Relaxed structures from a DFT study of these cases:
- a Si dangling bond (backed by three Si) with B in place of the Si near the interface of SiO2 on Si0.75Ge0.25(001) strained to Si
- a Si dangling bond (backed by three Si) near the interface of SiO2 on Si0.75Ge0.25(001) strained to Si

They can include metastable forms and reference structures, such as a clean host or a free molecule. Learned potentials proposed many of the starting structures, and made any amorphous part.

A periodic cell (BGe20H5O69Si112, charge -1, net moment 1 μB), relaxed in HSE06:
207
Lattice="10.8886 0 0 0 10.8886 0 0.5327 0.1803 30.2467" pbc="T T T"
O 2.86 8.181 0.188
O 8.315 2.749 0.294
Si 1.682 7.11 0.633
Si 1.261 1.226 0.695
Si 4.405 4.139 0.666
Si 4.018 9.273 0.657
Si 7.262 1.58 0.8
Si 8.991 8.944 0.799
Si 9.402 3.859 0.868
B 7.587 7.484 1.195
Si 2.844 5.443 1.886
Si 8.262 5.697 1.901
Si 5.776 8.129 1.851
Si 0.071 8.2 1.956
Si 2.841 10.897 1.966
Si 0.061 2.639 2.146
Si 5.687 2.787 2.07
Si 8.303 10.828 2.086
Si 4.285 6.824 3.223
Si 4.209 1.41 3.317
Si 1.521 4.074 3.318
Si 1.465 9.542 3.326
Si 7.035 4.215 3.351
Si 9.701 6.807 3.373
Si 6.861 9.542 3.392
Si 9.63 1.286 3.48
Si 2.904 8.185 4.617
Si 2.888 2.767 4.705
Si 8.33 2.784 4.727
Ge 0.155 5.415 4.747
Ge 5.553 5.462 4.728
Si 8.316 8.204 4.691
Ge 5.516 0.029 4.764
Ge 0.133 10.831 4.819
Ge 1.526 1.403 6.138
Ge 6.946 1.434 6.132
Si 4.207 4.094 6.14
Ge 1.565 6.844 6.099
Ge 6.963 6.857 6.13
Si 4.161 9.516 6.122
Si 9.674 4.064 6.158
Si 9.617 9.489 6.175
Si 11.019 2.735 7.541
Si 5.566 2.77 7.524
Si 8.318 5.438 7.499
Si 2.884 5.46 7.523
Si 0.136 8.166 7.5
Si 5.551 8.208 7.506
Si 2.854 10.882 7.516
Si 8.301 10.908 7.517
Si 4.198 1.396 8.845
Si 9.641 1.383 8.897
Si 1.522 4.082 8.87
Si 6.962 4.095 8.877
Si 4.213 6.846 8.89
Si 9.666 6.805 8.851
Si 1.487 9.523 8.867
Si 6.925 9.553 8.866
Si 2.892 2.752 10.243
Ge 11.011 5.418 10.248
Si 8.306 8.177 10.188
Ge 5.533 10.923 10.248
Si 8.305 2.758 10.274
Ge 5.582 5.451 10.266
Si 2.856 8.212 10.256
Ge 10.999 10.868 10.271
Si 9.6 9.483 11.623
Ge 1.54 1.383 11.652
Ge 6.896 1.428 11.689
Si 4.224 4.081 11.669
Si 9.659 4.079 11.681
Ge 1.517 6.806 11.659
Ge 6.983 6.849 11.67
Si 4.168 9.582 11.661
Si 11.042 2.732 13.019
Si 2.918 5.442 13.047
Si 10.937 8.122 12.993
Si 5.555 8.249 12.972
Si 8.232 10.83 12.969
Si 5.533 2.796 13.142
Si 8.337 5.445 13.071
Si 2.861 10.917 13.113
Si 9.617 1.302 14.226
Si 1.421 9.451 14.302
Si 1.555 4.067 14.379
Si 4.267 6.902 14.35
Si 6.876 9.536 14.405
Si 4.177 1.433 14.542
Si 6.974 4.15 14.476
Si 9.64 6.816 14.475
Si 10.89 10.763 15.572
Si 8.371 2.662 15.663
Si 2.805 8.171 15.685
Ge 11.09 5.424 15.78
Ge 5.766 5.754 15.823
Si 8.249 8.218 15.787
Si 3.008 2.983 15.925
Ge 5.577 10.928 15.881
O 1.046 0.872 16.345
Si 10.066 3.635 16.941
Si 7.297 1.179 17.12
Si 4.196 4.613 17.055
Si 1.806 6.584 17.099
Si 3.962 9.621 17.081
Si 9.397 9.759 17.058
Si 0.791 2.028 17.445
O 2.297 2.641 17.423
Ge 6.926 7.185 17.501
O 3.019 5.618 17.626
O 8.365 10.92 17.617
H 3.032 10.547 17.782
O 5.016 3.995 18.32
H 9.62 4.025 18.29
O 6.803 2.036 18.419
O 1.084 7.218 18.414
O 9.982 8.971 18.375
Si 5.333 8.583 18.615
O 11.185 1.291 18.798
Si 6.309 3.423 19.087
O 7.537 4.488 19.149
Si 10.621 7.695 19.148
O 9.577 6.444 19.205
Si 8 6.038 19.392
O 5.928 9.874 19.459
O 4.749 7.565 19.772
Si 10.902 1.293 20.382
O 5.818 3.127 20.581
O 11.038 8.191 20.628
O 9.316 1.235 20.755
O 0.65 2.653 20.942
Si 5.626 10.442 20.95
O 4.625 0.816 20.995
O 7.742 6.316 20.985
O 0.676 10.824 20.981
O 3.238 3.002 21.242
Si 4.694 2.368 21.449
Si 4.565 7.706 21.379
Si 10.906 9.476 21.599
O 7.019 10.943 21.569
O 1.589 5.008 21.67
O 3.046 7.298 21.738
Si 1.776 3.389 21.823
O 4.924 9.238 21.782
O 9.322 9.742 21.825
Si 8.575 0.286 21.853
O 5.536 6.727 22.207
Si 7.015 6.126 22.427
Si 2.329 6.12 22.582
O 6.94 4.573 22.892
O 5.194 2.538 22.977
O 0.73 9.193 23.008
O 8.727 0.951 23.306
O 1.535 2.86 23.323
O 3.467 5.3 23.382
O 7.73 6.958 23.615
O 1.336 6.754 23.674
Si 6.167 3.502 23.842
H 1.953 3.292 24.075
Si 0.644 8.113 24.203
O 10.012 7.766 24.535
O 7.179 2.56 24.666
Si 8.074 1.215 24.755
O 5.281 4.324 24.916
Si 3.887 5.126 24.923
Si 8.576 7.226 24.972
O 7.171 10.81 25.169
O 2.678 4.234 25.548
O 1.358 8.698 25.504
O 4.051 6.566 25.614
O 9.296 1.478 25.772
O 8.717 5.827 25.786
O 7.922 8.378 25.908
O 5.411 8.846 26
Si 6.86 9.573 26.185
H 2.771 10.65 26.243
O 0.739 2.677 26.486
Si 4.522 7.672 26.704
Si 2.09 9.45 26.739
Si 10.122 2.228 26.941
Si 2.022 3.576 26.882
O 9.333 3.621 27.266
Si 8.982 5.214 27.27
O 3.204 8.393 27.306
O 3.167 2.663 27.544
O 5.359 4.182 27.692
O 6.92 10.222 27.667
O 5.393 6.861 27.808
O 0.995 9.89 27.845
O 1.646 4.786 27.863
O 10.228 6.045 27.91
O 5.38 1.485 28.019
O 10.273 1.127 28.127
O 7.636 5.457 28.123
Si 4.591 2.869 28.277
Si 6.049 5.49 28.387
Si 6.161 0.264 28.76
Si 0.596 5.554 28.82
Si 10.911 10.697 28.872
O 1.417 6.74 29.537
O 9.812 9.667 29.472
O 5.113 10.218 29.556
O 7.23 0.972 29.726
O 4.37 3.192 29.846
H 2.35 2.266 29.894
O 10.888 4.494 29.863
O 5.78 5.395 29.979
O 0.859 0.309 30.154

A periodic cell (BGe20H5O69Si112, charge -2), relaxed in HSE06:
207
Lattice="10.8886 0 0 0 10.8886 0 0.5327 0.1803 30.2467" pbc="T T T"
O 2.856 8.181 0.167
O 8.313 2.744 0.278
Si 1.685 7.114 0.646
Si 1.27 1.236 0.708
Si 4.406 4.139 0.681
Si 4.013 9.263 0.671
Si 7.263 1.586 0.815
Si 8.981 8.933 0.821
Si 9.389 3.851 0.886
B 7.611 7.507 1.266
Si 5.788 8.126 1.848
Si 2.847 5.445 1.893
Si 8.259 5.707 1.898
Si 0.065 8.201 1.955
Si 2.842 10.899 1.97
Si 5.69 2.793 2.082
Si 8.302 10.827 2.083
Si 0.061 2.634 2.15
Si 4.289 6.836 3.222
Si 4.204 1.418 3.321
Si 1.528 4.067 3.319
Si 1.464 9.54 3.324
Si 7.046 4.224 3.354
Si 9.685 6.815 3.359
Si 6.869 9.527 3.378
Si 9.624 1.283 3.481
Si 2.904 8.189 4.613
Si 2.889 2.768 4.707
Si 8.333 2.786 4.724
Ge 0.157 5.419 4.733
Ge 5.557 5.47 4.73
Si 8.313 8.201 4.671
Ge 5.523 0.032 4.752
Ge 0.129 10.828 4.82
Ge 1.526 1.404 6.137
Ge 6.946 1.439 6.13
Si 4.208 4.097 6.141
Ge 1.569 6.844 6.095
Ge 6.971 6.867 6.132
Si 4.164 9.522 6.115
Si 9.679 4.067 6.153
Si 9.609 9.481 6.171
Si 11.017 2.738 7.535
Si 5.568 2.772 7.519
Si 8.319 5.436 7.49
Si 2.883 5.463 7.518
Si 0.136 8.165 7.49
Si 5.548 8.211 7.498
Si 2.858 10.881 7.509
Si 8.301 10.91 7.507
Si 4.197 1.398 8.838
Si 9.663 6.808 8.84
Si 9.638 1.386 8.887
Si 1.524 4.083 8.863
Si 6.965 4.094 8.868
Si 4.211 6.851 8.882
Si 1.489 9.521 8.856
Si 6.927 9.552 8.855
Si 2.892 2.753 10.235
Ge 11.009 5.419 10.239
Si 2.856 8.213 10.248
Si 8.306 8.179 10.178
Ge 5.533 10.923 10.239
Si 8.304 2.759 10.266
Ge 5.583 5.453 10.255
Ge 10.995 10.866 10.259
Ge 1.537 1.382 11.642
Si 9.598 9.482 11.618
Ge 6.897 1.427 11.684
Si 4.225 4.082 11.66
Si 9.658 4.08 11.673
Ge 1.516 6.807 11.652
Ge 6.983 6.85 11.663
Si 4.166 9.584 11.653
Si 11.04 2.732 13.008
Si 2.918 5.441 13.038
Si 10.934 8.123 12.988
Si 5.552 8.251 12.964
Si 8.233 10.827 12.965
Si 5.53 2.796 13.134
Si 8.336 5.444 13.064
Si 2.859 10.916 13.104
Si 9.618 1.302 14.22
Si 4.264 6.903 14.342
Si 1.42 9.451 14.295
Si 1.554 4.066 14.369
Si 6.873 9.535 14.398
Si 4.174 1.433 14.534
Si 6.973 4.149 14.466
Si 9.637 6.816 14.467
Si 10.885 10.759 15.564
Si 8.369 2.66 15.655
Si 2.803 8.171 15.678
Ge 11.089 5.423 15.769
Ge 5.763 5.752 15.813
Si 8.245 8.215 15.779
Si 3.004 2.982 15.916
Ge 5.574 10.927 15.873
O 1.04 0.856 16.357
Si 10.064 3.635 16.931
Si 4.193 4.612 17.046
Si 9.391 9.756 17.048
Si 7.296 1.177 17.111
Si 1.804 6.582 17.09
Si 3.961 9.619 17.076
Si 0.787 2.028 17.439
O 2.293 2.64 17.417
Ge 6.921 7.182 17.496
O 3.018 5.616 17.623
O 8.363 10.919 17.615
H 3.034 10.542 17.787
O 5.012 3.993 18.315
H 9.622 4.021 18.284
O 6.802 2.034 18.415
O 1.08 7.212 18.41
O 9.979 8.97 18.369
Si 5.331 8.579 18.609
O 11.182 1.307 18.804
Si 6.306 3.421 19.079
Si 10.617 7.693 19.138
O 7.534 4.486 19.151
O 9.573 6.443 19.205
Si 7.994 6.039 19.388
O 5.927 9.869 19.46
O 4.746 7.564 19.772
Si 10.898 1.296 20.384
O 5.814 3.123 20.575
O 11.036 8.188 20.621
O 9.312 1.237 20.76
Si 5.623 10.44 20.947
O 4.62 0.813 20.992
O 0.647 2.648 20.961
O 7.741 6.312 20.985
O 0.67 10.821 20.976
O 3.236 3.001 21.245
Si 4.694 2.366 21.446
Si 4.564 7.704 21.378
Si 10.901 9.471 21.591
O 7.014 10.944 21.57
O 1.586 5.003 21.682
O 3.046 7.291 21.74
Si 1.777 3.385 21.836
O 4.919 9.237 21.782
O 9.316 9.737 21.814
Si 8.571 0.283 21.854
O 5.538 6.729 22.207
Si 7.016 6.126 22.428
Si 2.329 6.118 22.591
O 6.936 4.572 22.892
O 5.196 2.533 22.973
O 0.724 9.191 22.999
O 8.728 0.938 23.31
O 1.548 2.854 23.336
O 3.466 5.298 23.39
O 7.733 6.956 23.616
O 1.334 6.757 23.676
Si 6.166 3.498 23.842
H 1.953 3.29 24.092
Si 0.643 8.118 24.204
O 10.01 7.774 24.534
O 7.182 2.555 24.659
Si 8.077 1.21 24.761
O 5.277 4.313 24.915
Si 3.886 5.124 24.933
Si 8.576 7.226 24.978
O 7.172 10.808 25.176
O 1.362 8.712 25.494
O 2.673 4.242 25.559
O 4.064 6.567 25.609
O 9.303 1.48 25.768
O 8.725 5.827 25.785
O 7.919 8.377 25.91
O 5.411 8.847 26.011
Si 6.86 9.575 26.2
H 2.782 10.647 26.254
O 0.742 2.678 26.488
Si 4.524 7.669 26.713
Si 2.089 9.451 26.746
Si 10.125 2.227 26.948
Si 2.023 3.577 26.898
O 9.332 3.62 27.258
Si 8.988 5.214 27.275
O 3.197 8.382 27.301
O 3.175 2.663 27.543
O 5.365 4.177 27.691
O 6.922 10.225 27.676
O 5.393 6.853 27.809
O 0.987 9.889 27.837
O 1.644 4.779 27.88
O 10.238 6.042 27.904
O 5.378 1.478 28.021
O 10.273 1.123 28.123
O 7.637 5.458 28.114
Si 4.598 2.865 28.286
Si 6.052 5.484 28.396
Si 6.159 0.261 28.779
Si 0.592 5.553 28.841
Si 10.912 10.695 28.884
O 1.422 6.735 29.545
O 9.818 9.672 29.485
O 5.109 10.21 29.56
O 7.22 0.981 29.737
O 4.379 3.193 29.849
H 2.359 2.291 29.918
O 10.87 4.495 29.87
O 5.784 5.388 29.983
O 0.886 0.323 30.136
